First-principles data

Calculations on the initial uptake of HfCl4 after the inhibitor ethanol (100 Pa; a layer with a one-molecule gap in each cell wherever it stays) on clean Cu(111) surface versus an a-TiO2 surface with 4.1 OH groups per nm² (precursor at 10 Pa) with transition-state theory on optB88-vdW//r2SCAN+rVV10 (no better than guessing on published processes) (remark: r2SCAN+rVV10 missed its lab check on sticking probabilities; first steps on ideal surfaces, not a film's selectivity; one patch of a glass that a learned potential made; the limits are for a further step that takes 1 s or no time; this approach missed its lab check on selectivity; uptake on TiO2 is rough) yield a lower bound on log10 of the ratio of uptake rates, Cu(111) to TiO2, at 150 °C of -8.1, a lower bound on log10 of the ratio of uptake rates, Cu(111) to TiO2, at 250 °C of -9.6, a log10(uptake rate on Cu(111) / uptake rate on TiO2) at 150 °C, upper limit of 0.0 and a log10(uptake rate on Cu(111) / uptake rate on TiO2) at 250 °C, upper limit of 0.0.